First-principles data

HfFeRhAl, (110)-oriented film, about 9 Å thick, with thallium in place of the outermost aluminum | DFT-r2SCAN (remark: doubtful) | work function Φ: 4.19 eV
Ni5Cu [P4/mmm], (110) surface, 3.5 Å film | PBEsol+SOC | work function Φ: 5.07 eV
tetragonal Nb<sub>5</sub>Ir<sub>4</sub>Pd [No. 123], (110) surface, t<sub>film</sub> = 8.0 Å | DFT-HSE06 | work function Φ: 4.27 eV
trigonal Y<sub>3</sub>Zn<sub>2</sub>Ga [No. 164], (11-20) surface, t<sub>film</sub> = 10.0 Å | DFT-PBEsol | work function Φ: 3.60 eV
orthorhombic Zr<sub>2</sub>PtSi<sub>2</sub>Ge [No. 31], (100) surface, t<sub>film</sub> = 8.1 Å | DFT-HSE06 | work function Φ: 4.13 eV
orthorhombic Ni<sub>5</sub>Ga<sub>6</sub> [No. 71], (001) surface, t<sub>film</sub> = 17.8 Å | DFT-HSE06 | work function Φ: 4.68 eV
Y4RhNi [C2/c], (001) surface, 10.1 Å film | DFT-PBEsol | work function Φ: 3.03 eV
rhombohedral IrCo<sub>2</sub>AgAl<sub>4</sub> [No. 166], (11-20) surface, t<sub>film</sub> = 6.3 Å | DFT-r2SCAN | work function Φ: 4.91 eV
rhombohedral Ta<sub>6</sub>Zn<sub>7</sub> [No. 166], (10-11) surface, t<sub>film</sub> = 12.8 Å | HISS | work function Φ: 4.08 eV
NiSbS [P213], (001) surface, 11.7 Å film | DFT-r2SCAN | work function Φ: 4.79 eV
Sc<sub>2</sub>Zn<sub>2</sub>Sn, (100)-oriented film, around 10 Å in thickness, indices relative to the ordered structure's axes, outermost Sc exchanged for Hf | v2-sregTM | work function Φ: 4.03 eV
trigonal Ga<sub>2</sub>BP<sub>3</sub> [No. 156], (11-20) surface, t<sub>film</sub> = 5.4 Å | DFT-PBEsol | work function Φ: 5.14 eV